DFT results

Compound; Symmetry; Functional; Remark; Result
Mn13Cr3O32; C2/m; r²SCAN+U shifted to the HSE06 gap; -; lowest photon energy with direct absorption coefficient α_dir ≥ 10 μm⁻¹ 2.85 eV
amorphous SiO2/largely crystalline HfO2 with an oxide layer of V, at 10.9×10¹⁴ cations/cm²; -; r²SCAN; "a learned potential made the glass; this method failed its lab check"; "ΔVt -0.652 V; ΔE per cation vs. crystalline oxide -0.039 eV"
orthorhombic IOF3; P212121, no. 19; r²SCAN+rVV10; -; "I RMS displacement per axis at 0 K 0.038 Å; O RMS displacement per axis at 0 K 0.066 Å; F RMS displacement per axis at 0 K 0.075 Å"
Sr2Rh3AuSn4; P-4m2; r²SCAN; -; "electric field gradient (EFG) V_zz at gold nuclei 13.1 ×10²¹ V/m²; Au quadrupolar asymmetry parameter η_Q 0.00"
Hf2ZrPtAu2Al3; Amm2; r²SCAN; -; "Au quadrupolar coupling constant C_Q (absolute value) 214 MHz; highest ν_NQR(Au) 107 MHz"
gold(001)/Si-terminated W5Si3-structured pentatungsten trisilicide (110); -; r²SCAN+rVV10; -; contact angle 16 degrees
monoclinic Sr3P14; P21/c, no. 14; r²SCAN with spin–orbit coupling; -; ratio of electrical conductivity to relaxation time at 900 K without doping 4.2e-05 ×10¹⁸ per Ω m s
rhombohedral Hg2SnCl2; R-3m, no. 166; r²SCAN+rVV10; -; "electric field gradient (EFG) V_zz at mercury nuclei -2.38 ×10²¹ V/m²; Hg quadrupolar asymmetry parameter η_Q 0.00; Hg quadrupolar coupling constant C_Q (absolute value) 22.3 MHz; highest ν_NQR(Hg) 11.2 MHz"